Computed values

Formula	Symmetry	System	Method	Density of states within about 0.4 eV of the Fermi level [states/eV per atom]
Mo3RuIrPt	Amm2	ε = +2.4% along [001], all other strain components zero	LDA	0.825